First-principles data

crystal	functional	theoretical least direct gap [eV]	measured
aragonite-type PbCO3	AM05	3.40	band gap 4.4 eV